Calculated properties

compound & space group & system & theory & remark & result \\
\hline
WC-type MoP & - & - & LDA & - & DOS near EF (about ±0.2 eV) 0.378 states/eV per atom; Fermi-surface average of vF 6.389 10⁵ m/s \\
Mo6GaP & Pm-3 & - & GGA-PBE & - & DOS near EF (about ±0.2 eV) 0.441 states/eV per atom \\
tetragonal SrTi₂SnS₆ & P4/mmm & - & GGA-PBE & - & DOS near EF (about ±0.2 eV) 0.276 states/eV per atom \\
cubic Cu₂AuAl & Fm3̄m & at p = 7.5 GPa & r²SCAN & - & DOS near EF (about ±0.2 eV) 0.240 states/eV per atom; Fermi-surface average of vF 13.22 10⁵ m/s \\
orthorhombic ordered W₀.₅Mo₀.₅ & Cmmm & - & GGA-PBE & - & DOS near EF (about ±0.2 eV) 0.537 states/eV per atom; Fermi-surface average of vF 7.568 10⁵ m/s \\
CsCl-type RhAl & - & - & LAK & doubtful & DOS near EF (about ±0.2 eV) 0.233 states/eV per atom; Fermi-surface average of vF 5.419 10⁵ m/s \\
tetragonal BaPd₂CSe & P4mm & biaxially strained by +2% in the (100) plane & GGA-PBEsol & - & DOS near EF (about ±0.2 eV) 0.371 states/eV per atom; ΔE vs. the undeformed cell 4.265 meV per atom; half-trace of the in-plane stress tensor (compression negative) 1.991 GPa \\
hexagonal MoN & P6₃/mmc & biaxially strained by -1.6% in the (0001) plane & LDA & - & DOS near EF (about ±0.2 eV) 0.380 states/eV per atom \\
cubic Rb₂KVF₆ & Fm3̄m & - & GGA-PBEsol & - & DOS near EF (about ±0.2 eV) 0.755 states/eV per atom; degree of spin polarisation around EF 100 %; largest local spin magnetic moment μ_spin 1.801 Bohr magnetons \\
rock salt HgTe & - & - & r²SCAN+rVV10 & - & DOS near EF (about ±0.2 eV) 0.567 states/eV per atom; Fermi-surface average of vF 8.007 10⁵ m/s; energy relative to wurtzite 91.43 meV per atom \\
CdZnO2 & P4/mmm & - & r²SCAN+rVV10 & - & DOS near EF (about ±0.2 eV) 0.061 states/eV per atom \\
orthorhombic Au₃Zn₃As₂ & Pmm2 & - & GGA-PBE & - & DOS near EF (about ±0.2 eV) 0.326 states/eV per atom \\